Al4N3P (P-43m, No. 215) by DFT (r2SCAN) → V/N 13 Å^3/atom
CaPbGa2O5 (Cm) by DFT (PBEsol) → isotropic aggregate V_P 5.397 km s⁻¹, transverse acoustic velocity v_T in polycrystalline form 2.720 km s⁻¹, θ_D from elastic constants 387.8 K